Computed values

## Li4Ti5Ni3O16 (Cm)
PBE+U results
unit-cell parameter a: 10.30 angstrom
lattice constant b: 5.830 angstrom
length of lattice vector c: 9.575 angstrom
β angle of the conventional unit cell: 91.60 degrees

## Ti2SiGe (Immm)
r²SCAN results
unit-cell parameter a: 3.650 angstrom
lattice constant b: 4.424 angstrom
length of lattice vector c: 7.551 angstrom
crystallographic density Dx: 5.349 g cm⁻³
mean nearest-neighbor separation: 2.615 angstrom

## WMoS2Se2 (P-6m2), +1.5% biaxial strain in the (0001) plane
PBE+D3(BJ) results
unit-cell parameter a: 3.261 angstrom
length of lattice vector c: 12.33 angstrom
crystallographic density Dx: 7.338 g cm⁻³
mean nearest-neighbor separation: 2.479 angstrom
minimum distance from S to its nearest neighbors: 2.426 angstrom
maximum first-shell S–neighbour separation r_max: 2.426 angstrom

## CoAuNi2Si4 (Pm), under biaxial strain of -2% in the (001) plane
PBEsol results
unit-cell parameter a: 5.132 angstrom
lattice constant b: 3.369 angstrom
length of lattice vector c: 5.817 angstrom
crystallographic density Dx: 8.019 g cm⁻³
mean nearest-neighbor separation: 2.284 angstrom
minimum distance from Au to its nearest neighbors: 2.390 angstrom

## Zn3InAlO6 (R3m), at 5 GPa
PBEsol results
unit-cell parameter a: 3.261 angstrom
length of lattice vector c: 41.30 angstrom
crystallographic density Dx: 5.684 g cm⁻³
mean nearest-neighbor separation: 1.955 angstrom
minimum distance from O to its nearest neighbors: 1.906 angstrom
maximum first-shell O–neighbour separation r_max: 2.139 angstrom

## RuRhCo2 (Cm), under biaxial strain of +2% in the (010) plane
PBE results
unit-cell parameter a: 9.665 angstrom
lattice constant b: 2.612 angstrom
length of lattice vector c: 4.573 angstrom
crystallographic density Dx: 10.48 g cm⁻³
mean nearest-neighbor separation: 2.581 angstrom
minimum distance from Co to its nearest neighbors: 2.559 angstrom

## VCrCl6, nanosheet
PBEsol results
unit-cell parameter a: 5.977 angstrom
mean nearest-neighbor separation: 2.329 angstrom
height difference Δz between the highest and lowest atoms: 2.663 angstrom

## BN (P-6m2), under biaxial strain of +2% in the (0001) plane
rev-vdW-DF2 results
unit-cell parameter a: 2.561 angstrom
length of lattice vector c: 6.481 angstrom
crystallographic density Dx: 2.239 g cm⁻³
mean nearest-neighbor separation: 1.478 angstrom
minimum distance from N to its nearest neighbors: 1.478 angstrom
maximum first-shell N–neighbour separation r_max: 1.478 angstrom
experimental value: unstrained BN (phase not stated): density 2.27 g/cm³ (ceramic); unstrained BN (α-BN, graphite type, P-6m2): a = 2.504, c = 6.674 Å

## In2GaAs3 (P3m1), under biaxial strain of +1.5% in the (0001) plane
PBEsol results
unit-cell parameter a: 4.268 angstrom
length of lattice vector c: 10.23 angstrom
crystallographic density Dx: 5.391 g cm⁻³
mean nearest-neighbor separation: 2.557 angstrom
minimum distance from In to its nearest neighbors: 2.622 angstrom
maximum first-shell In–neighbour separation r_max: 2.640 angstrom

## CdHgSTe (P3m1), uniaxial [0001] strain of -1.2%
PBEsol results
unit-cell parameter a: 4.372 angstrom
length of lattice vector c: 7.082 angstrom
crystallographic density Dx: 6.696 g cm⁻³
mean nearest-neighbor separation: 2.611 angstrom
minimum distance from Te to its nearest neighbors: 2.758 angstrom
maximum first-shell Te–neighbour separation r_max: 2.808 angstrom

## W4S3Te5 (Pm), uniaxial [010] strain of -1%
r²SCAN+D3(BJ) results
unit-cell parameter a: 6.016 angstrom
lattice constant b: 3.324 angstrom
length of lattice vector c: 14.34 angstrom
crystallographic density Dx: 8.543 g cm⁻³
mean nearest-neighbor separation: 2.573 angstrom
minimum distance from W to its nearest neighbors: 2.392 angstrom

## BaFe2HfO6 (R3)
PBE results
unit-cell parameter a: 5.495 angstrom
length of lattice vector c: 14.56 angstrom
crystallographic density Dx: 6.850 g cm⁻³
mean nearest-neighbor separation: 2.034 angstrom

## Ta2WMo3C6 (Cm)
PBE results
unit-cell parameter a: 9.923 angstrom
lattice constant b: 4.395 angstrom
length of lattice vector c: 6.219 angstrom
crystallographic density Dx: 11.69 g cm⁻³
mean nearest-neighbor separation: 2.160 angstrom
β angle of the conventional unit cell: 108.4 degrees

## La2ScInO6 (P21/c), under biaxial strain of -1.2% in the (001) plane
PBEsol results
unit-cell parameter a: 5.600 angstrom
lattice constant b: 5.783 angstrom
length of lattice vector c: 9.956 angstrom
crystallographic density Dx: 6.651 g cm⁻³
mean nearest-neighbor separation: 2.141 angstrom
minimum distance from In to its nearest neighbors: 2.140 angstrom

## MgTiO3 (R-3c), under 3 GPa
PBEsol results
unit-cell parameter a: 5.155 angstrom
length of lattice vector c: 13.08 angstrom
crystallographic density Dx: 3.978 g cm⁻³
mean nearest-neighbor separation: 1.948 angstrom
minimum distance from Mg to its nearest neighbors: 1.971 angstrom
maximum first-shell Mg–neighbour separation r_max: 1.971 angstrom
experimental value: MgTiO3 (hexagonal, R-3) at ambient pressure: density 3.85 g/cm³ (298 K)

## LaYNb2O8 (C2)
PBEsol results
unit-cell parameter a: 7.118 angstrom
lattice constant b: 11.16 angstrom
length of lattice vector c: 5.111 angstrom
crystallographic density Dx: 5.840 g cm⁻³
mean nearest-neighbor separation: 1.964 angstrom
β angle of the conventional unit cell: 130.7 degrees